Compound, Space group, System, Functional, Remark, Result
"(2,4-dimethylpentadienyl)(ethylcyclopentadienyl)ruthenium adsorbed on α-cristobalite SiO2(101) with 2.4 OSiMe3 and 2.4 OH per nm²", -, "coverage 0.61 per nm², intact", r2SCAN+rVV10, "distant slab atoms move, so it may depend on the cell's size; one of several forms of this termination", "min. nonbonded d(H···O), H in adsorbate, O in surface 2.44 angstrom; largest Δd(Ru-C) on adsorption -0.076 angstrom; largest change in C-C bond length on adsorption 0.014 angstrom"
InGaZnO4 with an amorphous structure, -, "Ga atom (with a share of the trapped electrons; neighbours O at 1.84, 1.87 and 1.88 Å; nearest metal In at 2.63 Å; 5.1 Å from the defect) at interstitial H (charge -1; as a hydroxyl; nearest metals Zn at 2.3 Å, Ga at 2.3 Å, In at 2.6 Å, Ga at 2.7 Å and Ga at 3.2 Å)", LAK on r2SCAN geometries, "such values missed their lab check; a learned potential made the glass; it may ionize in a larger cell; metals trap two of the electrons, and in HSE06 such forms are almost never as stable as charge +1; includes a lasting rearrangement of the glass; the sign means little, as η is near 1", ⁷¹Ga C_Q 8.2 MHz; quadrupolar asymmetry parameter ηQ 0.91
a-In–Ga–Zn–O with cation ratio In:Ga:Zn = 1:3:6, -, "Ga atom (bonded to 5 O; to 4 O without the defect; 2.36 Å from the defect) at an O vacancy holding two H (charge +2; as one H on metal and a hydroxyl; the missing O was bonded to 1 In, 1 Ga and 1 Zn; nearest metals Ga at 2.1 Å, Zn at 2.5 Å, In at 2.7 Å, Zn at 3.3 Å and Ga at 3.5 Å)", r2SCAN, such values missed their lab check; a learned potential made the glass, ⁷¹Ga C_Q 26.2 MHz; quadrupolar asymmetry parameter ηQ 0.26
the gas-phase reaction FeCp2 → FeCp + Cp, -, -, ωB97M(2)//PBE0-D3(BJ), not checked against measurements; far from the other functionals; a ground state's spin is unsure, bond dissociation enthalpy at 298 K 614.4 kJ/mol
sapphire (alumina), -, "interstitial Cu diffusion, path: the lowest for long-range travel within one plane, charge +1", r2SCAN, not checked against measurements, "lowest principal value of the migration dipole tensor, P_saddle − ⟨P_ground⟩ with the ground state averaged over its orientations (positive when it dilates the lattice) 2.2 eV; middle eigenvalue of ΔP = P_saddle − ⟨P_ground state⟩, with ⟨ ⟩ the average over orientations (positive for lattice expansion) 5.9 eV; ΔP_max, largest principal elastic dipole of the transition state after subtracting the orientation-averaged ground-state dipole (positive for dilatation of the crystal) 11.6 eV"
Al/Rh-terminated RhAl(110) with adsorbed CH4, -, -, optB88-vdW//rev-vdW-DF2, the same calculation in rev-vdW-DF2 missed its lab check, adsorption energy ΔE_ads (exothermic negative) -0.16 eV
the gas-phase reaction Al(CH3CH(CH3)O)(CH3)2 + cyclo[NHSiH2NHSiH2] → Al(NHSiH2NHSiH2OCH(CH3)2)(CH3)2, -, second reactant: a molecular model of a silazane ring of two Si; surface modeled: silicon nitride, PW6B95-D3(BJ)//ωB97X-D3(BJ), "not checked against measurements; the new group bends back onto the metal, which a surface may not allow; a structure keeps a stray imaginary mode; the bond is only partly broken in the product", ΔrH(298 K) -167.4 kJ/mol
substitutional F on the O site in amorphous In-Ga-O (In:Ga = 1:1), -, mean over sites, HISS, a learned potential made the glass; not checked against measurements; the sites that gave a value needn't be typical, "O-vacancy filling reaction energy vs. ½F2 (q_empty = 0, q_filled = +1, EF at CBM, favorable below zero) -4.41 eV; O-vacancy filling reaction energy vs. ½F2 (q_empty = +2, q_filled = +1, EF at CBM, favorable below zero) -5.20 eV"
gas-phase electron-impact dissociative ionization e + TiF3(NH2) → TiF3⁺ + NH2 + 2e, -, -, ωB97M-V//ωB97X-D3(BJ), not checked against measurements, 0 K thermochemical limit for the reaction 12.88 eV
the reaction CH2NH2* → CH2* + NH2* on Mo/N-terminated β-Mo2N(001), -, -, rev-vdW-DF2, not checked against measurements; the program warned about an electronic state, reaction energy for separately adsorbed reactants and products -0.57 eV
W(CO)6 adsorbed on Ru(0001) precovered with 1 ML H in fcc hollows, -, "coverage 0.99 per nm², intact", rev-vdW-DF2, not checked against measurements, adsorbate binding energy Eb (more negative = stronger binding) -0.35 eV
Al in place of one Co atom 0.7 Å below the Si-terminated CoSi2(111) surface, -, Al relaxes off the site, rev-vdW-DF2, this method missed its lab check on pure metals; the thin clean slab is slightly more stable with its upper planes slid, "E_sub (Al from Al(s), Co to FM Co(s)) 1.09 eV; E_seg (vs. equivalent site 3.8 Å deep, negative when this site is preferred) -1.32 eV"
CH3CH adsorbed on the Cu (111) facet, -, -, RPBE//rev-vdW-DF2, the same calculation in rev-vdW-DF2 missed its lab check, ΔEf [CH4(g)/H2(g) reference] 3.19 eV
monoclinic HfO2(001) on amorphous SiO2, -, O atom (bonded to 3 Hf at 2.07 to 2.10 Å; 2.8 Å from the defect's centre; 3.2 Å into the monoclinic HfO2 from the interface) at an O vacancy with added 2 H (charge 0; 1.2 Å into the monoclinic HfO2 from the interface) in a stack, HSE06 ΔSCF, atoms' shifts narrowly missed their lab check; one small model of the interface, O 1s core-level shift relative to the mean binding energy inside the defect-free monoclinic HfO2 0.04 eV
silicon, -, "Se on a lattice site paired with a Cl interstitial (Se_Si–Cl_i), charge +1, atom: Si with 3 Si at 2.34 to 2.37 Å and 1 Se at 2.45 Å, 2.5 Å from the defect", r2SCAN ΔSCF, such values missed their lab check; one k-point can split like atoms by about 0.3 eV; the frozen core may make Si's shifts 10 to 20% too large, Si 2p core-level shift (CLS) referenced to the ideal bulk crystal 0.81 eV; initial-state contribution to the Si 2p core-level shift relative to the perfect crystal 0.96 eV; core-hole screening component of the silicon 2p XPS chemical shift vs. the defect-free crystal -0.15 eV
Sc-doped tetragonal (P42/nmc) HfO2 with Sc on 6.25% of cation sites and compensating vacancies on 1.56% of O sites, -, "clamped to the polar phase's (001) plane at -3% biaxial strain, in its own lowest orientation, one quasi-random Hf30Sc2O63 cell", HSE06 on r2SCAN+rVV10 geometries, not checked against measurements, theoretical Eg (counting any defect levels) 5.65 eV
the second transition state in the aqueous cleavage of the Ge-Sn bond of GeH2(OH)-SnH3 (a cluster model of GeSn) by F⁻, -, "3 further explicit waters, etchant at 1 mol/L, direct path with no adduct; at this point: Ge-O forms and H transfer", ωB97M-V/SMD//B3LYP-D4, -, IAO atomic charge at the Ge centre 1.20 e; IAO atomic charge on the departing Sn atom 0.20 e; Wiberg bond order of the Ge–O bond being formed 0.39
Ta, Im-3m, Ru on Ta's site, PBEsol on r2SCAN geometries, not checked against measurements, heat of solution of Ru from bulk ruthenium -1.05 eV
ferroelectric lithium niobate, #161, Sb at the Nb position (Sb_Nb), r2SCAN, -, number of unpaired electrons (q = +2) 0.0; number of unpaired electrons (q = +1) 1; number of unpaired electrons (q = 0) 0.0
unsupported (001) thin film of β-phase (C2/m) Ga2O3 with a thickness of 6 cation layers, -, "indexed on a 12.2 × 3.0 × 5.8 Å cell, 2×1 cell, with 2 × (O replaced by NH) on each face per 37 Å² cell", r2SCAN on r2SCAN+rVV10 geometries, not checked against measurements, "specific surface energy (mean of both faces, relative to the crystal and free NH3 and H2O at 0 K) 1.89 J/m^2; energy relative to the bulk β (C2/m) phase and free NH3 and H2O at 0 K 367.0 meV per cation; reaction energy relative to the bare film per O replaced by NH, with NH3 consumed and H2O released (negative if favorable) 0.326 eV"
zinc blende Si0.5Ge0.5, -, "Sn at the Ge position paired with a H interstitial (Sn_Ge–H_i), an ordered alloy, charge -1, atom: Ge with 4 Si at 2.38 to 2.40 Å, 2.7 Å from the defect", PBEsol ΔSCF on r2SCAN geometries, such values missed their lab check; one k-point can split like atoms by about 0.3 eV, Ge 2p core-level shift (CLS) referenced to the ideal bulk crystal -0.42 eV
reaction Ir(acac)(CO)2* → Ir(acac)(CO)* + CO* on Si-terminated IrSi(011) (axes b < a < c) precovered with 6.4 Cl per nm², -, "1.57 nm² cell, acac: acetylacetonate", harmonic transition-state theory on RPBE//rev-vdW-DF2, "the surface itself rearranges; the layer rearranges into a higher form than its reference, and a lower one may exist; may be too fast, as any rise to the separated fragments isn't counted; the reactant is unbound in this method, so this means little", log10 kf(200 °C) in s⁻¹ 9.5; log10 kf(300 °C) in s⁻¹ 10.1; log10 kf(400 °C) in s⁻¹ 10.5
amorphous WO3 with 4.1 OH per nm² (a model of tungsten's native oxide), -, "reaction O-H* + Ru(C6H6)(chd) → O-Ru(C6H6)(chd·H)* (Ru(C6H6)(chd) = (benzene)(1,3-cyclohexadiene)ruthenium), 1.46 nm² cell", r2SCAN+rVV10, not checked against measurements; one patch of a glass that a learned potential made, "ΔE, separated reactants → adsorbed products -1.28 eV"
aluminum arsenide, -, "Ni interstitial (Ni_i), neutral", PBEsol, "rough, as an atom is too loosely held to be harmonic", stretching force constant between nickel and each of its 3 nearest arsenic atoms 3.6 eV/Å²; stretching force constant between nickel and each of its 3 nearest aluminum atoms 2.1 eV/Å²; bond-stretching force constant k between Ni and its 4th closest As atom -0.1 eV/Å²
the reaction CH3NC(CH2)NCH2* → CH3NC(CH2)N* + CH2* on Si-terminated NiSi2(111), -, -, optB88-vdW//rev-vdW-DF2, the same calculation in rev-vdW-DF2 missed its lab check, "forward barrier Ea,fwd, referenced to the adsorbed reactant 1.06 eV"
zinc oxide, -, "Nb at the Zn position (Nb_Zn), charge +3, no free-carrier scattering, averaged over directions", PBEsol (partly with r2SCAN force constants) + T-matrix and Boltzmann transport, the same calculation in r2SCAN missed its lab check on dopants that give free carriers; the defect's scattering is probably a little low; the change in the bonds probably reaches beyond the atoms calculated, "phononic thermal conductivity at room temperature with 1 × 10¹⁷ defects per cubic centimeter 46.3 W/m·K; κph (T = 300 K, n_def = 1 × 10¹⁸ cm⁻³) 45.5 W/m·K; lattice thermal conductivity at room temperature for a defect concentration of 1 × 10¹⁹ cm⁻³ 40.0 W/m·K; lattice thermal conductivity κL (300 K, 1e20 defects/cm³) 23.7 W/m·K; lattice thermal conductivity (LTC) with 1 × 10^21 defects/cm^3 at room temperature 9.04 W/m·K"
gaseous SiCl2(NCMe), -, name: (acetonitrile)dichlorosilicon, binary-encounter-Bethe (BEB) theory on Hartree-Fock orbitals with an ωB97M-V threshold, not checked against measurements, maximum total electron-impact ionization cross section 15.8 Å²; electron impact energy at maximum σ_ion 68 eV
tmeda adsorbed on Ni(111), -, tmeda: tetramethylethylenediamine, detailed balance with unit sticking on r2SCAN+rVV10//rev-vdW-DF2, the same calculation in rev-vdW-DF2 missed its lab check on binding energies, log10 of the desorption rate constant in s⁻¹ at 200 °C -0.4; log10 of the desorption rate constant in s⁻¹ at 300 °C 3.0; log10 of the desorption rate constant in s⁻¹ at 400 °C 5.3
gas-phase SF4Br fragmenting into SF4 and atomic bromine, -, -, CCSD(T)//ωB97X-D3(BJ), "not checked against measurements; a species has a lower, rearranged form; the neutral has a lower form", dissociation energy at 0 K -0.87 eV
CuLi2P, #194, r2SCAN structure, LAK + Boltzmann transport with a constant relaxation time, the same calculation in r2SCAN missed its lab check on Hall coefficients for a constant mean free path; so anisotropic that a polycrystal's value can lie far from the mean, "low-field ordinary Hall constant at 295 K for a field applied along the a direction (positive if hole-like) -40.7 ×10⁻¹⁰ m³/C; ordinary part of the weak-field Hall coefficient at 295 K for H//c (RH < 0 if electron-like) 18.0 ×10⁻¹⁰ m³/C; ordinary Hall effect (OHE) coefficient averaged over orientations at 295 K (weak field, negative for electrons) -21.1 ×10⁻¹⁰ m³/C"
clean (001) surface of GaAs in the c(4×4)β structure, -, "reaction H2O(g) → OH* + H* (dissociative adsorption) at the two atoms of one dimer (bare As and bare As), the dimer is the middle one of its block, 1.28 nm² cell", RPBE//r2SCAN+rVV10, r2SCAN+rVV10 missed its lab check on barriers, Ea from the adsorbed state 2.14 eV; ETS relative to separated reactants 2.16 eV; ΔE‡_rev 0.53 eV
boron nitride, #216, "C on N's site at the coherent twin boundary on (111), a rotation twin, charge -1", r2SCAN, -, "QTAIM charge of C in the site adjacent to the fault plane -2.63 e; distance between carbon and its closest atom, for C on the site nearest the fault plane 1.551 angstrom; QTAIM charge of C at a site remote from the fault -2.64 e; shortest interatomic distance to C at a site far from the fault 1.55 angstrom"